Simulation summary

GGA-PBEsol predicts that a Ru substitutional on Sr in cubic perovskite strontium ferrate(IV) in Pm-3m, #221 (1 in 8) has a ΔE_sub of 7.1 eV. DFT-LDA gives a Ge substitutional on As (site 1 of 3) in Al5As3Sb2 in R3m, #160 (1 in 21) (remark: doubtful: it includes the strain energy of another functional's geometry) a ΔE_sub of 1.2 eV. r2SCAN+SOC gives a Sc substitutional on Y (next to 2 B and 4 Se) in Y5BSe4 in I4/m, #87 (1 in 15) (remark: doubtful: it includes the strain energy of another functional's geometry) a ΔE_sub of 0.6 eV. MACE-MPA-0 (machine-learned potential) predicts that an Ir substitutional on Mg in chalcopyrite magnesium silicon phosphide (1 in 10) has a ΔE_sub of 1.3 eV. DFT-LDA predicts that a Na substitutional on Y in tetragonal yttrium dicarbide in I4/mmm, #139 (1 in 8) (remark: doubtful: it includes the strain energy of another functional's geometry) has a ΔE_sub of 3.2 eV. MACE-MPA-0 (machine-learned potential) predicts that a Cd substitutional on Zn in CaZn2GaAl in I-4m2, #119 (1 in 10) has a ΔE_sub of 0.4 eV. GGA-PBEsol predicts that a Pb substitutional on Sn (site 2 of 2) in CuSn2Sb3 in Cc, #9 (1 in 12) has a ΔE_sub of 0.4 eV. HSE gives a Zn substitutional on Al in Cu2Al2S3Se in C2, #5 (1 in 8) a ΔE_sub of 2.0 eV. HSE gives an In substitutional on Au in Y5Rh2Au in Fmmm, #69 (1 in 4) a ΔE_sub of 0.5 eV. MACE-MPA-0 (machine-learned potential) gives a Mn substitutional on Ti in Hf2Nb2TiC5 in R3m, #160 (1 in 4) a ΔE_sub of 2.9 eV. HSE gives O substituting for C in Ti2VCN2 in I4mm (1 in 5) (remark: doubtful: it includes the strain energy of another functional's geometry) a ΔE_sub of -6.0 eV. AM05 predicts that Bi substituting for Mg in MgLaNO in Pca21 (1 in 8) (remark: doubtful: it includes the strain energy of another functional's geometry) has a ΔE_sub of 5.0 eV. rVV10 gives an As substitutional on S (site 3 of 5) in NbW3S5Te3 in P3m1, #156 (1 in 15) a ΔE_sub of 1.5 eV. SCAN+rVV10 gives a Zr substitutional on Li in α-lithium oxide (1 in 32) (remark: doubtful: it includes the strain energy of another functional's geometry) a ΔE_sub of 7.0 eV. PET-OMat-S (machine-learned potential) predicts that a P substitutional on N (site 2 of 2) in LiCaGaN2 in P21/c, #14 (1 in 16) has a ΔE_sub of 1.3 eV. TM gives a Ti substitutional on Hf in YHfB4 in P-3m1, #164 (1 in 9) (remark: doubtful: it includes the strain energy of another functional's geometry) a ΔE_sub of 0.3 eV.